We ran r²SCAN+rVV10 on TiBr₄ adsorbed on the clean Cu(111) surface (coverage 1.14 × 10¹⁴ cm⁻², molecular state) (remark: this method missed its lab check) and found that its adsorption energy, negative when adsorption is favourable is -1.97 eV. When AlN (wurtzite), Ge content 12.5% of cation sites, compensating cation vacancies 4.17% of cation sites (zero pressure, one Al₄₀Ge₆N₄₈ SQS) is calculated with LDA (remark: not checked against measurements), the unit-cell edge length a is 3.097 angstrom and the lattice constant c is 4.959 angstrom. When a single interstitial Ru atom in a-La₂Si₂O₇ (total cell charge +1, mean over cells of the lowest-energy site) is calculated with r2SCAN (remark: this method missed its lab check; a learned potential made the glass), the first-neighbour distance of the Ru atom is 2.01 angstrom. We ran r²SCAN+rVV10//rev-vdW-DF2 on the dissociation step *Ti(NH₂)Br₃ → *TiBr₃ + *NH₂ on the (100) facet of TiN terminated by both N and Ti (remark: this method puts whole depositions too far uphill) and found that its surface reaction energy ΔE, each adsorbate in its own cell is 1.57 eV. We ran r2SCAN on an O atom (bonded to 1 In and 4 Zn at 1.98 to 2.29 Å) in non-crystalline In-Zn oxide of metal composition In:Zn = 1:3 (sample 2, generated by quenching, no defect introduced) (remark: such values missed their lab check; a learned potential made the glass) and found that its nuclear quadrupole coupling constant C_Q of ¹⁷O is -1.64 MHz and its quadrupolar asymmetry parameter η_Q is 0.71. When HF on Si(111) terminated by one OH group per surface Si atom (coverage 0.87 × 10¹⁴ cm⁻², molecular state) is calculated with CCSD(T)-corrected RPA+rSE//r²SCAN+rVV10 (remark: not checked against measurements; an idealized termination), the adsorption energy, negative when adsorption is favourable is -0.67 eV. We ran harmonic transition-state theory on optB88-vdW//rev-vdW-DF2 on PF* + * → F* + P* on Al/Rh-terminated RhAl(110), with * a surface site (remark: the same calculation in rev-vdW-DF2 missed its lab check on barriers; the path may rise further; only an estimate, as no saddle converged) and found that its log10(k_1/s⁻¹), forward step, T = 200 °C is 9.8, its log10(k_1/s⁻¹), forward step, T = 300 °C is 10.2, its log10(k_1/s⁻¹), forward step, T = 400 °C is 10.6 and its log₁₀(k_−1/s⁻¹), reverse step, per site with θ = 1 for each reacting adsorbate, T = 300 °C is 8.3. When a free-standing (11-20) film of 10 cation layers cut from wurtzite (P63mc) GaN (with 1 HCl taken up on each face per 29 Å² cell) is calculated with one-shot HSE06 on r²SCAN+rVV10 orbitals and geometries (remark: this method missed its lab check; sensitive to the arrangement of H; the k-mesh can miss a band edge), the ionization energy from the bulk VBM averaged over both surfaces is 7.74 eV. When gaseous ICN (name: cyanogen iodide) is calculated with binary-encounter-Bethe (BEB) theory on Hartree-Fock orbitals with an ωB97M-V threshold (remark: not checked against measurements), the electron-impact total ionization cross section (TICS) at 12 eV is 0.349 Å², the electron-impact total ionization cross section (TICS) at 15 eV is 1.26 Å², the electron-impact total ionization cross section (TICS) at 20 eV is 3.08 Å², the electron-impact total ionization cross section (TICS) at 30 eV is 5.46 Å², the electron-impact total ionization cross section (TICS) at 50 eV is 7.26 Å² and the electron-impact total ionization cross section (TICS) at 70 eV is 7.55 Å². When an O atom (bonded to 1 In and 3 Ga; 3.76 Å from the defect) at an O vacancy holding one H (charge +1; as H on metal; the missing O was bonded to 1 In, 1 Ga and 1 Zn; nearest metals Ga at 2.0 Å, In at 2.1 Å, Zn at 2.7 Å, In at 3.1 Å and Ga at 3.4 Å) in a-InGaZnO₄ model prepared by cooling at 270 K/ps is calculated with r2SCAN (remark: such values missed their lab check; a learned potential made the glass), the nuclear quadrupole coupling constant C_Q of ¹⁷O is 2.21 MHz and the quadrupolar asymmetry parameter η_Q is 0.71. When the gas-phase protolysis Ti(N(CH3)2)4 + NH3 → Ti(N(CH3)2)3(NH2) + HN(CH3)2 is calculated with transition-state theory with Eckart tunneling on PW6B95-D3(BJ)//ωB97X-D3(BJ) (remark: the same calculation in ωB97M-V missed its lab check on rates), the base-10 logarithm of the limiting high-pressure rate constant k_∞ in cm³ molecule⁻¹ s⁻¹ at 100 °C is -22.0, the base-10 logarithm of the limiting high-pressure rate constant k_∞ in cm³ molecule⁻¹ s⁻¹ at 200 °C is -20.4, the base-10 logarithm of the limiting high-pressure rate constant k_∞ in cm³ molecule⁻¹ s⁻¹ at 300 °C is -19.2 and the base-10 logarithm of the limiting high-pressure rate constant k_∞ in cm³ molecule⁻¹ s⁻¹ at 400 °C is -18.4. We ran scalar-relativistic LDA on an isolated system of one neutral titanium atom and one neutral ruthenium atom (zero of energy at infinitely separated atoms, lowest electronic state obtained) (remark: not checked against measurements) and found that its energy relative to the separated atoms at R = 1.2 Å is 25.75 eV, its energy relative to the separated atoms at R = 1.3 Å is 10.34 eV, its energy relative to the separated atoms at R = 1.4 Å is 1.153 eV, its energy relative to the separated atoms at R = 1.5 Å is -4.077 eV and its energy relative to the separated atoms at R = 1.6 Å is -6.832 eV. When Mg-doped wurtzite ZnO with Mg on 16.7% of cation sites ((0001) film, -3% epitaxial strain, one Zn₄₀Mg₈O₄₈ SQS supercell) is calculated with r2SCAN (remark: not checked against measurements), the squared thickness-mode coupling factor k_t² is 4.4 %. When the metal atom (of those within 4 Å) whose 1s level changes most at interstitial H (charge +1) in non-crystalline In-Ga oxide of metal composition In:Ga = 3:1 is calculated with HSE06 on r²SCAN geometries (remark: such values missed their lab check; a learned potential made the glass; some sites aren't minima in HSE06; some sites include a lasting rearrangement of the glass), the absolute ⁷¹Ga C_Q (mean of 4 sites where that metal is Ga) is 17.5 MHz, the ⁷¹Ga nuclear quadrupole coupling constant C_Q (smallest absolute value, 4 sites with Ga in that position) is 13.2 MHz, the maximum absolute ⁷¹Ga quadrupolar coupling constant C_Q among 4 sites where that atom is Ga is 21.1 MHz and the ⁷¹Ga NMR C_Q magnitude spread (1σ, 4 sites where that atom is Ga) is 4.0 MHz. We ran transition-state theory on HSE06-D3(BJ)//r²SCAN+rVV10 on the reaction Mo(NMe2)4 → Mo(NMe2)3* + NMe2* (with one of the surface's OH pulled off it and onto the Mo in the product's settled form, so that the unit has no bond to the surface; Mo(NMe2)4 = tetrakis(dimethylamido)molybdenum) on amorphous Al2O3 with 7.2 OH per nm² (1.11 nm² cell, gas at 10 Pa) (remark: r2SCAN+rVV10 missed its lab check on sticking probabilities; a higher saddle may lie on the way; a lower, reacted state exists; a structure isn't fully relaxed; crowded by its periodic images; one patch of a glass that a learned potential made; other bonds change too; the slab has a lower form; with estimated vibrations) and found that its log10 of the rate constant from the adsorbed state in s⁻¹ at 250 °C is 0.5. We ran DD-PBE0 on HSE06 geometries on a Vac_N center in h-BN (space group P6₃/mmc) (at the measured lattice, charge 0, spin 1/2, about Cs symmetry, nucleus: N with 3 B at 1.44 to 1.45 Å, 3.94 Å from the atom with the most spin, mean of 2 alike) and found that its a_iso(¹⁴N) is 0.76 MHz, its axial part b of the ¹⁴N hyperfine interaction (A∥ = a_iso + 2b) is 0.25 MHz, its ¹⁴N nuclear quadrupole coupling constant is -0.10 MHz and its net unpaired spin inside the atomic Voronoi polyhedron is 0.005 electrons. We ran optB88-vdW//rev-vdW-DF2 on the reaction HF* → F* + H* on Ni/Si-terminated NiSi(111) (remark: the same calculation in rev-vdW-DF2 missed its lab check) and found that its E_a from the adsorbed reactant is 0.25 eV and its apparent activation barrier, referenced to the gas-phase reactant is -0.01 eV. When a Ga atom (bonded to 4 O; 3.35 Å from the defect) at interstitial H (charge +1; as a hydroxyl; nearest metals Ga at 2.5 Å, Zn at 2.5 Å, In at 3.0 Å, Ga at 3.4 Å and In at 3.4 Å) in amorphous In-Ga-Zn oxide (In:Ga:Zn = 1:4:1) is calculated with r2SCAN (remark: such values missed their lab check; a learned potential made the glass), the C_Q(⁷¹Ga) is 19.7 MHz and the quadrupolar asymmetry parameter η_Q is 0.09. We ran CCSD(T)//ωB97X-D3(BJ) on SiH₃⁻ formation via Sb atom loss upon electron attachment to gas-phase Sb(SiH₃) (remark: not checked against measurements) and found that its thermodynamic threshold energy at 0 K is 0.69 eV. We ran r²SCAN + Boltzmann transport with a constant mean free path on Zr5NiSb3 (space group P63/mcm) (r2SCAN structure) (remark: not checked against measurements) and found that its Δρ_⊥/ρ_0 (orbital, averaged over three axes, Bλ = 100 T·nm) is 3.5 %, its Δρ_⊥/ρ_0 (orbital, averaged over three axes, Bλ = 1000 T·nm) is 89 %, its orbital LMR at B × MFP = 100 T nm (mean of three axes) is 1.7 % and its orbital LMR at B × MFP = 1000 T nm (mean of three axes) is 23 %. We ran r²SCAN+rVV10 on the band of the O-H stretch of hydrogen-bonded OH bonded to Si (the higher in wavenumber of 2 such; 2 modes per cell) on a-SiO₂ with 4.1 surface OH sites per nm² (slab model with a cell area of 1.5 nm²) (remark: one small patch, and a learned potential made the glass) and found that its bond length averaged over the stretching bonds is 0.971 angstrom, its axial component of the bond's Cartesian interatomic force constant is 45.0 eV/Å² and its d_HB(H···O) is 1.92 angstrom. When dissociative electron ionisation of an isolated Si(O)H₂ molecule giving neutral Si(O)H, H⁺ and 2 outgoing electrons is calculated with PBE0-D3(BJ)//ωB97X-D3(BJ) (remark: not checked against measurements), the thermodynamic threshold energy at 0 K is 16.97 eV. We ran r²SCAN-D4//ωB97X-D3(BJ) on the gas-phase dissociative electron attachment e⁻ + W(iPr)F5 → W(iPr)F4 + F⁻ (remark: not checked against measurements) and found that its thermodynamic threshold energy at 0 K is 1.36 eV. We ran ωB97M(2)//PBE0-D3(BJ) on the gas-phase reaction AsH2Et → AsH3 + C2H4 (remark: not checked against measurements) and found that its one-step activation enthalpy at 298 K is 277.3 kJ mol⁻¹.